DFT results

According to rev-vdW-DF2, rosiaite-type calcium metaantimonate (biaxially strained by -4.5% in the (0001) plane, cell otherwise fixed) has an electron band mass of 0.42 m_0.
According to r2SCAN meta-GGA, AgCd2GaSe4 (I-4) has an electron band mass of 0.09 m_0.
According to r2SCAN meta-GGA, In3BP4 (P-4m2) (remark: doubtful) has an electron band mass of 0.27 m_0.
According to r2SCAN meta-GGA, Li3H2F (P-3m1) has an electron band mass of 0.52 m_0.
According to SCAN+rVV10, BeCdSSe (Pmc21) has an electron band mass of 0.21 m_0.
At the HISS+SOC level, Ag2CdSiSe2Te2 (C2) shows an electron band mass of 0.14 m_0.
According to optB88-vdW, Sr2PCl (R-3m) has an electron band mass of 0.30 m_0.
At the GAM level, LiCdAlTe3 (Cm) shows an electron band mass of 0.17 m_0.
According to GGA-PBEsol, Sr3CaN2F2 (R-3m) has an electron band mass of 0.35 m_0.
According to GGA-PBEsol, InAl4NAs4 (Imm2) has an electron band mass of 0.08 m_0.
According to r2SCAN+rVV10, Pt3S4O2 (R3) has an electron band mass of 0.56 m_0.
At the r2SCAN+SOC level, Zn2GeSeS3 (Cm) shows an electron band mass of 0.29 m_0.
According to DFT-LDA, InSbS3 (Pmn21) has an electron band mass of 0.45 m_0.
At the GGA-PBEsol level, BeCu2Br4 (I-42m) shows an electron band mass of 0.25 m_0.
According to WC, AgAlGeS4 (I-4) has an electron band mass of 0.59 m_0.
According to MGGAC, Al2BP2As (I-4m2) has an electron band mass of 0.37 m_0.
At the GGA-PBEsol level, CaIn2PbBr6 (R3) (remark: doubtful) shows an electron band mass of 1.31 m_0.
According to PBEsol+D3, RbPbTlBr6 (P312) (remark: doubtful: it relaxed to a cell whose proportions differ from the given one's by over 8%) has an electron band mass of 0.61 m_0.
According to DFT-LDA, Na3TaSe4 (I-42m) has an electron band mass of 1.37 m_0.
At the r2SCAN meta-GGA level, KGeAs (P3m1) shows an electron band mass of 0.11 m_0.
According to HSE06 hybrid DFT, In2Ga3P3O3 (Pmm2) has an electron band mass of 0.21 m_0.
At the GGA-PBEsol level, NaYAs2O7 (C2) shows an electron band mass of 0.51 m_0.
According to LDA (VWN), MgTiRhGa (F-43m) has an electron band mass of 1.56 m_0.
According to r2SCAN meta-GGA, RbNa2AgO2 (Pnnm) has an electron band mass of 0.85 m_0.